Calculated properties

r²SCAN+rVV10 predicts that SiHMe3 adsorbed on AlN(0001), with NH2 on three in four of the top Al atoms and NH3 on the rest (coverage 1.00 per nm², intact) (remark: the slab has an unscreened polarization field) has a net Bader charge on the adsorbate of 0.00 e and a vacuum level shift on adsorption of 0.04 eV.